DFT results

Task: estimate the ωB97M-V/SMD//B3LYP-D4 result for Ga-As bond breaking by OH⁻(aq) in GaAs modeled as a Ga(OH)2(H2O)-AsH2 cluster (no extra explicit waters, [etchant] = 1 mol/L, by hydrolysis) (remark: this method missed its lab check; the metal has fewer neighbors than in many solids, so may react far more easily than its film; the metal may hold too few waters; with so few waters the barrier may be far off; ωB97M-V's barriers on metals are below measured ones).
Answer: implicit solvation contribution to the free energy barrier at 25 °C -1.4 kJ mol⁻¹, zero-point energy contribution to the Gibbs free energy of activation at 25 °C 0.2 kJ mol⁻¹, thermal contribution to the activation enthalpy (excluding zero-point energy) at 25 °C -3.2 kJ mol⁻¹ and −TΔ‡S (25 °C) 7.9 kJ mol⁻¹

Q: What does ωB97M-V/SMD//B3LYP-D4 give for H3O⁺-assisted cleavage of the Ta–N bond in TaO(OH)2-NHTaO(OH)2 (a model cluster for the oxidized tantalum nitride surface) by HF in water (3 more waters included explicitly, 1 mol dm⁻³ etchant with its components already associated, metal first takes up the new ligand) (remark: this method missed its lab check; the metal has fewer neighbors than in many solids, so may react far more easily than its film; the metal may hold too few waters; ωB97M-V's barriers on metals are below measured ones; forms with a further bridge, which can be much lower, were left out)?
A: The implicit solvation contribution to the free energy barrier at 25 °C is -15.0 kJ mol⁻¹, the zero-point energy contribution to the Gibbs free energy of activation at 25 °C is -5.1 kJ mol⁻¹, the thermal contribution to the activation enthalpy (excluding zero-point energy) at 25 °C is -0.1 kJ mol⁻¹ and the −TΔ‡S (25 °C) is 0.1 kJ mol⁻¹.

Q: What does ωB97M-V/SMD//B3LYP-D4 give for the aqueous cleavage of the In-N bond of In(OH)F(H2O)-NHIn(OH)2(H2O) (a cluster model of InN) by HCl (3 further explicit waters, etchant at 1 mol/L, its parts already together, a path on which the metal first binds the new group) (remark: this method missed its lab check; the metal has fewer neighbors than in many solids, so may react far more easily than its film; the metal may hold too few waters; ωB97M-V's barriers on metals are below measured ones; forms with a further bridge, which can be much lower, were left out)?
A: The implicit solvation contribution to the free energy barrier at 25 °C is -0.8 kJ mol⁻¹, the zero-point energy contribution to the Gibbs free energy of activation at 25 °C is -2.5 kJ mol⁻¹, the thermal contribution to the activation enthalpy (excluding zero-point energy) at 25 °C is -3.4 kJ mol⁻¹ and the −TΔ‡S (25 °C) is 6.6 kJ mol⁻¹.